compound, symmetry, method, unsigned volumetric swelling due to its hydrogen content [%]
trigonal Pd5SrH6, "P3m1, #156", r2SCAN, 21.3